| Formula | Symmetry | System | Functional | Remark | Result |
|---|---|---|---|---|---|
| BaCoSi | P4/nmm, no. 129 | - | DFT-PBEsol | doubtful | net moment 0.06 μB per atom |
| Pb5CdSe3Te3 | P1 | neutral Pb vacancy (next to 1 Se and 5 Te), 24-atom cell | DFT-HSE06 | - | calculated widest gap near the Fermi level 1.149 eV; calculated gap between filled and empty levels 0.000 eV |
| BeHgS2(11-20) surface | R3m, no. 160 | 9.3 Å thick film | DFT-r2SCAN | - | surface energy 0.13 J/m² |
| As7Ca4P | Cm, no. 8 | - | DFT-PBEsol | - | transverse speed of sound in a polycrystal 2.407 km/s; elastic Debye temperature 286.4 K |
| BeCdSe2(110) surface | I-42d, no. 122 | 6.0 Å thick film | SCAN | - | electron affinity 3.61 eV |
| CuPt7 | Fm-3m, no. 225 | substitutional Ti on the Pt site (next to 2 Cu and 10 Pt), sublattice concentration 1/28 | DFT-PBEsol | - | substitution energy -3.34 eV |
| Ti2Cr2CN3 | R-3m | - | TASK | - | net moment 0.62 μB per atom |
| Ba2InTe4 | P21/m, no. 11 | neutral In on the Te site (site 2 of 3), 28-atom simulation cell, with respect to the elemental phases | BEEF-vdW | doubtful: it includes the strain energy of another functional's geometry | defect formation energy 1.73 eV |